Calculated properties

| formula | space group | method | result |
|---|---|---|---|
| BaMgAg$_{2}$Zn$_{2}$ intermetallic | P$\bar{3}$m1, no. 164 | r²SCAN | optical absorption per unit volume of a small spherical particle in water between 400 and 700 nm 21 μm²/μm³; optical absorption per unit volume of a small spherical particle in water between 700 and 1350 nm 3.5 μm²/μm³ |
| La$_{2}$Ag$_{2}$O$_{2}$SeS | P4mm, no. 99 | r²SCAN | Pugh's ratio B/G 2.07; longitudinal elastic wave velocity (v$_{l}$) 4.31 km/s; shear wave velocity 2.33 km/s; mean sound velocity v$_{m}$ 2.61 km/s; θ$_{Debye}$ 288 K; κ$_{L}$,min 0.69 W/mK |